{"compound": "clean TiN(100)", "system": "surface Ti atom (bonded to 5 N, and to S of the adsorbate; 0.1 Å below the adsorbate-free surface's top heavy atom) beside intact adsorbed BuSH, areal coverage of 0.86 per square nanometer", "method": "PBEsol ΔSCF on r2SCAN+rVV10 geometries", "remark": "its lab check passed, but had no case like this", "XPS chemical shift of Ti 2p3/2 from the substrate component [eV]": 0.06}
{"compound": "pristine C54 TiSi₂(001)", "system": "surface Ti atom (bonded to H and 8 Si, and to Si of the adsorbate; 0.1 Å above the adsorbate-free surface's top heavy atom) beside intact adsorbed SiH2Cl2, areal coverage of 0.64 per square nanometer", "method": "PBEsol ΔSCF on r2SCAN+rVV10 geometries", "remark": "its lab check passed, but had no case like this; the thin slab distorts; the surface is metastable, as it has a lower form; at best metastable, as a reacted form is lower", "XPS chemical shift of Ti 2p3/2 from the substrate component [eV]": 0.49}